Simulation summary

| Crystal | Space group | Method | Calculated min. direct gap [eV] |
|---|---|---|---|
| SrRh2O4 | Pnma | HSE06 | 2.48 |
| Pb<sub>2</sub>HgSe<sub>3</sub> | No. 160 | HSE06 | 0.98 |